Al1 Mn1 S7 Y3 in P63, #173 by r2SCAN => electron mass (in the ab plane) 3.6 m_e, electron mass (along c) 1.3 m_e